[r²SCAN+rVV10] pseudomorphic Au/Pd(110), 2-monolayer film (remark: the program warned about an electronic state; the slab's magnetism may be an artefact): electronic work function (EWF) = 5.10 eV, shortest adlayer–Pd(substrate) interatomic distance, first adlayer = 2.81 Å, Bader charge q per atom, first atomic layer = -0.03 e, abs(m_s) per atom in the topmost layer, Hirshfeld partitioning = 0.01 Bohr magnetons, surface d-band center vs. E_F, top layer = -3.40 eV
[rev-vdW-DF2] NH3 adsorbed on Ni-terminated δ-Ni2Si(100) (axes b < a < c), 1.05 nm² surface supercell (remark: the program warned about an electronic state): work function of the adsorbate-covered surface at 7.6 per nm² = 2.44 eV, mean atoms-in-molecules (Bader) net charge per adsorbate at 7.6 per square nanometre = -0.04 e
[r2SCAN] Os (P63/mmc), free-standing 1.23 nm diameter [2-1-10] nanowire, 23 atoms per repeat (remark: this method missed its lab check on elements' work functions; magnetic here, unlike the bulk, perhaps spuriously): workfunction ϕ = 5.06 eV
[rev-vdW-DF2//r²SCAN+rVV10] RuAl(110) + 4.0 O/nm² (adsorbed on the bare surface), surface unit cell of 1.00 nm² (remark: r2SCAN+rVV10 missed its lab check on level shifts; r2SCAN+rVV10's magnetism here may be an artefact; this coverage is unstable against its neighbours, or a lower structure was missed): electronic work function = 5.37 eV, work function change relative to the unmodified surface = 0.44 eV